{"compound": "(010) β-Ga2O3 hydroxylated to 5.8 bridging and 5.8 terminal OH/nm²", "system": "surface Ga atom (bonded to 5 O, and to O of the adsorbate; 1.7 Å below the adsorbate-free surface's top heavy atom) beside the adsorbed product of the step O-Sn(NMe2)3* + H2O → O-Sn(NMe2)2(OH)* + HNMe2 (earlier: Sn(NMe2)4 binds at O-H and loses NMe2 as HNMe2), surface coverage 0.73 nm⁻²", "method": "PBEsol ΔSCF on r2SCAN+rVV10 geometries", "remark": "its lab check passed, but had no case like this; its calibration, in a metal, may not carry over; the product may have lower forms", "Ga 2p3/2 BE (vs. E_vac of the adsorbate-free surface, one-point calibration to experiment) [eV]": 1122.13}